1. Ga2AlP2As (space group P3m1): PBE heat of formation -0.44 eV/atom
2. PbGe7 (space group Pmm2): PBE heat of formation 0.09 eV/atom
3. Re2CoSi (space group F-43m): WC (remark: doubtful: it includes the strain energy of another functional's geometry) heat of formation 0.04 eV/atom
4. ordered HgS0.5Se0.25Te0.25 (space group P3m1), P3m1 configuration, 20% heteroatomic pairs: PBE (remark: doubtful: it includes the strain energy of another functional's geometry) heat of formation -0.16 eV/atom
5. Cd3HgZn2Te6 (space group P3m1): PET-MAD-S 1.6 (machine-learned potential) heat of formation -0.50 eV/atom
6. NiCuIn (space group P3m1): PBE (remark: doubtful: it includes the strain energy of another functional's geometry) heat of formation 0.03 eV/atom
7. Co3Cu (space group C2/m): BLYP heat of formation 0.10 eV/atom
8. Mg4CdCoO6 (space group P-3m1): PBEsol heat of formation -2.13 eV/atom
9. Mo4InSe8 (space group F-43m): PBEsol heat of formation -0.59 eV/atom
10. HfMo2N3 (space group P6_3/mmc): PET-OMat-S (machine-learned potential) heat of formation -0.75 eV/atom
11. CuFeTa2O7 (space group C2): PBEsol heat of formation -2.07 eV/atom
12. MnCu2S3O9 (space group P-1): PBE+U heat of formation -1.48 eV/atom